formula, space group, case, method, result
cubic pyrochlore yttrium pyrogermanate, -, "+2.4% [111] uniaxial strain, lateral dimensions fixed", r2SCAN, effective mass of electrons 0.33 m₀
Eu2CrC4, Ibam, -, PBE+U, formation energy per atom 0.11 eV/atom